- InRhF6 (space group C2/m), sheet, 3 layers: r2SCAN+D3(BJ) hole mass (harmonic mean over directions) 5.147 m_e
- ordered Cd0.75Hg0.25S (space group Amm2): HSE06 hybrid DFT hole mass (harmonic mean over directions) 0.316 m_e
- Cd2Si2SbAs3 (space group C2): r2SCAN meta-GGA hole mass (harmonic mean over directions) 0.129 m_e, shear modulus (Hill average) 31.80 GPa, Young's modulus (Hill average) 81.72 GPa, energy of mixing from CdSiAs2 and CdSiSb2 in the I-42d structure 16.22 meV/atom, Poisson's ratio (Hill average) 0.285, longitudinal speed of sound in a polycrystal 4.548 km/s
- Cu2In2TeSeS2 (space group P1): HSE06 hybrid DFT (remark: doubtful) hole mass (harmonic mean over directions) 0.258 m_e